Calculated properties

compound & symmetry & functional & IrGa–IrAl mixing energy (Pm-3m endmembers as reference) [meV atom⁻¹] \\
\hline
Ir4Al3Ga & Im-3m & r²SCAN+rVV10 & 7.688 \\